| formula | space group | case | method | result |
|---|---|---|---|---|
| Dy2AsO2 | I4/mmm, tetragonal | constrained to the Sc2AsO2 lattice | HSE06 | electronic density of states near the Fermi level (within about 0.2 eV) 0.144 states/eV per atom; spin polarisation in the vicinity of the Fermi level -11.58 %; largest atomic spin magnetic moment 4.905 μ_B |
| ordered Mo0.5W0.5S3 | P4/n, tetragonal | - | HSE06 | lowest optical phonon frequency at Γ (imaginary shown as negative) 11.20 cm-1 |